Within r²SCAN, a vanadium atom occupying a germanium lattice site in rutile GeO2 (P42/mnm) is found to have a dNN(V–O) at q = +1 of 1.86 Å, a distance of the V atom from the lattice site, charge +1 of 0.00 Å, a dNN(V–O) at q = 0 of 1.91 Å, a distance of the V atom from the lattice site, charge 0 of 0.00 Å, a dNN(V–O) at q = -1 of 1.95 Å and a distance of the V atom from the lattice site, charge -1 of 0.00 Å.